Simulation summary

We ran r2SCAN on CaAgSn [Pnma] and found that its calculated band gap is 0.00 eV.

We ran HSE06 on SrSiF6 [R-3m] and found that its calculated band gap is 10.20 eV.

When LaPtGa3 [I-4m2] is calculated with r2SCAN, the calculated band gap is 0.00 eV.

We ran PBEsol on PaC [Fm-3m] and found that its calculated band gap is 0.00 eV.

When hexagonal potassium hexafluoromanganate(IV) is calculated with HSE06, the calculated band gap is 5.85 eV.

When CdSbS2Cl [Pnma] is calculated with HSE06+D3, the calculated band gap is 2.49 eV.

We ran HSE06 on YZnPO [R-3m] and found that its calculated band gap is 2.07 eV.

We ran HSE06 on Ca3Ac2Ge4 [P21/c] and found that its calculated band gap is 0.44 eV.

We ran r²SCANh on orthorhombic zirconium molybdate and found that its calculated band gap is 4.50 eV.

When calcium oxide is calculated with r²SCAN+U, the calculated band gap is 4.20 eV. Experimentally, it has a band gap of 6.9 eV (direct, from optical data).

When Ba5Bi2O2 [P4/mmm] is calculated with HSE06, the calculated band gap is 0.72 eV.

We ran DD-r²SCANH with spin-orbit coupling on Ca2Bi10O17 [P1] and found that its calculated band gap is 3.79 eV.